At the r2SCAN level, PdAg₃H (space group #123) shows a magnetization M of 0.00 μ_B/atom.